| compound | space group | method | mean bond length between the Sb site and its 4 nearest neighbours [Å] |
|---|---|---|---|
| Ga$_{5}$AlN$_{3}$Sb$_{3}$ | Cm | PBEsol | 2.946 |
| Ba2Sb2O7 | C2/m | r2SCAN | 1.906 |
| InGa$_{4}$Sb$_{5}$ | Cm | HSE06 | 2.696 |
| Sb3Al2N3P2 | Cm | r2SCAN | 2.547 |
| SrTiSb$_{2}$O$_{8}$ | C2/c | r2SCAN | 1.884 |
| AgSi2Sb2As | Cc | r2SCAN | 2.627 |
| ZnSb2O6 | C2/m | r2SCAN | 1.955 |
| In$_{4}$AlN$_{3}$Sb$_{2}$ | Cm | r2SCAN | 3.059 |
| Be$_{2}$Ge$_{2}$P$_{3}$Sb | C2 | r2SCAN | 2.492 |
| Ga$_{5}$Sb$_{3}$As$_{2}$ | C2 | r2SCAN | 2.644 |
| Sb$_{4}$GaP$_{3}$As$_{2}$ | Cm | PBEsol | 2.732 |
| Ga3AlN3Sb | Pm | r2SCAN | 2.761 |
| GaAl$_{7}$Sb$_{2}$As$_{6}$ | Pm | r2SCAN | 2.608 |
| Ga$_{3}$AlSb$_{4}$ | Cm | r2SCAN | 2.662 |
| SbGaS2Se | Cm | r2SCAN | 2.753 |
| Be$_{2}$Si$_{2}$SbAs$_{3}$ | C2 | HSE06 | 2.472 |
| AgCd$_{2}$SbSe$_{4}$ | Cm | HSE06 | 2.765 |
| Sb$_{2}$Ga$_{2}$SSe$_{5}$ | Cm | rev-vdW-DF2 | 2.799 |
| In$_{3}$Al$_{2}$Ga$_{2}$Sb$_{2}$As$_{5}$ | Cm | r2SCAN | 2.732 |
| Al6Sb5As | Cm | r2SCAN | 2.670 |
| Be$_{2}$Si$_{2}$P$_{3}$Sb | C2 | r2SCAN | 2.459 |